Calculated properties

## Na3Mg2UTe6 (space group C2/m), at 300 K
r²SCAN+rVV10 results
frequency below which heat is carried (50%): 35 cm-1
frequency below which heat is carried (90%): 72 cm-1

## orthorhombic InGaS$_3$ (space group Cmc2$_1$), at 600 kelvin
r²SCAN+rVV10 results
frequency below which heat is carried (50%): 33 cm-1
frequency below which heat is carried (90%): 103 cm-1

## hexagonal Na$_6$MnS$_4$ (space group P6$_3$mc), at 300 kelvin
r2SCAN results
frequency below which heat is carried (50%): 43 cm-1
frequency below which heat is carried (90%): 140 cm-1

## orthorhombic La$_2$HfO$_5$ (space group Pnma), at 300 kelvin
r2SCAN results
frequency below which heat is carried (50%): 46 cm-1
frequency below which heat is carried (90%): 335 cm-1